First-principles data

We ran r2SCAN meta-GGA on KGa(SO4)2 in C2/m and found that its CBM effective mass is 0.70 m_0.